formula; system; functional; remark; result
clean Mo(110) surface; band of the N-H stretch of NH bonded to three Mo (one mode per cell) at the reacting site after the step NH2* → NH* + H* (earlier: NH2 is adsorbed alone), 1.1 nm² cell; r2SCAN+rVV10; "not checked against measurements; the product may have lower forms"; out-of-plane IR intensity per cell 20 km/mol
β-Si3N4(0001) functionalized with OH at 6.0/nm² and NH at 6.0/nm²; "band of the Si-O stretch of OH bonded to Si (mixed with the antisymmetric Si-N stretch of NH bonded to two Si; one mode per cell) at the reacting site after the step O-H* + HfCl4 → O-HfCl3* + HCl, 1.5 nm² cell"; PBEsol; "not checked against measurements; the product may have lower forms; rough, from few k-points"; in-plane infrared intensity Ix + Iy per cell 120 km/mol
α-cristobalite SiO2(101) with 4.9 single silanols per nm²; "band of the bend of CH bonded to two C and Hf (mixed with the C-C stretch of CH bonded to two C and Hf; the highest in wavenumber of 7 such; 2 modes per cell) at the reacting site after the step O-H* + Hf(MeCp)2Me(OMe) → O-Hf(MeCp)Me(OMe)* + MeCpH, 1.6 nm² cell"; PBEsol; "not checked against measurements; the product may have lower forms"; out-of-plane IR intensity per cell 0.6 km/mol
hydroxylated monoclinic HfO2(-111) with terminal and bridging OH densities of 2.3 and 2.3 nm⁻² respectively; "band of the antisymmetric Hf-O stretch of O bonded to three Hf and Si (mixed with the skeletal bend at Si bonded to three Cl and two O; one mode per cell) at the reacting site after the step O-H* + SiCl4 → O-SiCl3* + HCl, 1.3 nm² cell"; r2SCAN+rVV10; "not checked against measurements; the product may have lower forms; less sure, as it couples to atoms that were held"; out-of-plane IR intensity per cell 18 km/mol
(0001)-oriented SiC (4H polytype) with one OH bonded to each uppermost silicon atom; "band of the Si-O stretch of OH bonded to Si (the higher in wavenumber of 2 such; one mode per cell), 1.0 nm² cell"; PBEsol; "not checked against measurements; an idealized termination; rough, from few k-points"; in-plane infrared intensity Ix + Iy per cell 42 km/mol
clean Cu(111) surface; "band of the C-H stretch of CH3 bonded to N (mixed with the symmetric C-H stretch of CH3 bonded to Si; 2 modes per cell) at the reacting site after the step SiMe3(NMe2) → SiMe3* + NMe2*, 0.9 nm² cell"; PBEsol; "not checked against measurements; the product may have lower forms"; out-of-plane IR intensity per cell 40 km/mol
bare W(110); "band of the Mo-O stretch of O bonded to Mo and two W (mixed with the symmetric W-O stretch of O bonded to Mo and two W; one mode per cell) at the reacting site after the step MoO2Cl2 → MoO2Cl* + Cl*, 1.1 nm² cell"; rev-vdW-DF2; "not checked against measurements; the product may have lower forms"; out-of-plane IR intensity per cell 0.0 km/mol
otherwise hydrogen-covered silicon (110) face; band of the antisymmetric deformation of GeH3 bonded to Ge (2 modes per cell) at the reacting site after the step GeH4(g) → GeH3* + H* (at two bonded surface atoms (bare Ge and bare Ge)), 1.3 nm² cell; PBEsol; "not checked against measurements; the product may have lower forms"; out-of-plane IR intensity per cell 2.4 km/mol
Ge(100)-(2×1), with one OH and one H on each dimer, and every OH on the same side of the row; "band of the Hf-O stretch of OH bonded to Ge and Hf (mixed with the antisymmetric Hf-Cl stretch of Cl bonded to Hf; one mode per cell) at the reacting site after the step O-H* + HfCl4 → O-HfCl3* + HCl, 1.3 nm² cell"; PBEsol; "not checked against measurements; the product may have lower forms"; out-of-plane IR intensity per cell 1.7 km/mol
clean Ir(111) surface; band of the Ir-O stretch of O bonded to C and Ir (one mode per cell) at the reacting site before the step OMe* + H* → MeOH (earlier: MeOH dissociates at a bond to H), 1.0 nm² cell; r2SCAN+rVV10; not checked against measurements; out-of-plane IR intensity per cell 14 km/mol
clean Rh(111) surface; "band of the symmetric Rh-C stretch of CH bonded to two C and Rh (mixed with the skeletal bend at CH bonded to two C and Rh; 2 modes per cell) at the reacting site before the step C5H5* + H* → CpH (earlier: CpH dissociates at a bond to H), 1.0 nm² cell"; rev-vdW-DF2; not checked against measurements; out-of-plane IR intensity per cell 0.9 km/mol
a-InGaZnO4 (6.9 OH/nm²); "band of the Ga-O stretch of O bonded to Ga, In and Sn (mixed with the Sn-O stretch of O bonded to Ga, In and Sn; one mode per cell) at the reacting site before the step O-SnMe3* + H2O → O-SnMe2(OH)* + CH4 (earlier: SnMe4 binds at O-H and loses Me as CH4), 1.2 nm² cell"; rev-vdW-DF2; "not checked against measurements; one small patch, and a learned potential made the glass"; out-of-plane IR intensity per cell 80 km/mol
clean Ru(0001) surface; "band of the C-O stretch of CO bonded to Ru (mixed with the C-O stretch of CO bonded to W; 2 modes per cell) at the reacting site after the step W(CO)5* → W(CO)4* + CO* (earlier: W(CO)6 dissociates at its bond to CO), 1.0 nm² cell"; r2SCAN+rVV10; "not checked against measurements; the product may have lower forms"; out-of-plane IR intensity per cell 12 km/mol
otherwise clean Si0.75Ge0.25(001)-2×1; band of the Si-H stretch of SiH bonded to three Si (one mode per cell) at the reacting site before the step Cl* + H* → HCl(g) (at neighbouring atoms of two dimers in one row (Si-Cl and Si-H)), 2.4 nm² cell; r2SCAN+rVV10; not checked against measurements; out-of-plane IR intensity per cell 11 km/mol
hydroxylated hexagonal La2O3(0001), with 10.0 OH per nm²; "band of the O-H stretch of weakly hydrogen-bonded OH bonded to three La (the higher in wavenumber of 2 such; one mode per cell) at the reacting site before the step O-H* + O-HfCl3* → (O)2HfCl2* + HCl (earlier: HfCl4 binds at O-H and loses Cl as HCl), 1.2 nm² cell"; rev-vdW-DF2; "not checked against measurements; one of several forms of this termination"; out-of-plane IR intensity per cell 25 km/mol
(0001)-oriented α-Al2O3 with a hydroxylated surface (15.3 bridging OH sites/nm²); "band of the skeletal bend at CH bonded to two C and Ru (mixed with the antisymmetric Ru-C stretch of CH bonded to two C and Ru; one mode per cell) at the reacting site after the step O-H* + Ru(EtCp)2 → O-Ru(EtCp)* + EtCpH, 1.4 nm² cell"; PBEsol; "not checked against measurements; the product may have lower forms; rough, from few k-points"; in-plane infrared intensity Ix + Iy per cell 6.0 km/mol
bare Al(111); "band of the antisymmetric Ru-Al stretch of Al bonded to eight Al and Ru (mixed with the motion of the slab's own bonds; one mode per cell) at the reacting site after the step RuCp2 → Ru(C5H5)* + C5H5*, 1.1 nm² cell"; PBEsol; "not checked against measurements; the product may have lower forms; less sure, as it couples to atoms that were held"; out-of-plane IR intensity per cell 0.0 km/mol